First-principles data

crystal & space group & case & theory & remark & change in work of separation per Mn solute atom vs. the undoped crystal, without surface relaxation [eV] & rigid-block cohesive strength estimated at the separation of maximum traction in r2SCAN [GPa] & relative change in maximum cleavage stress with respect to the pristine crystal, estimated at the separation where the r²SCAN traction peaks [%] \\
\hline
Ru & P63/mmc & cleavage through a sheet of Mn on Ru sites in the (0001) plane, 3.95 Mn per nm² or 1 per 4 primitive cells of the plane, neutral cell, cut between atomic planes 2.13 Å apart & RPBE on rescaled r2SCAN geometries & not checked against measurements & -0.34 & 33.0 & -5.4 \\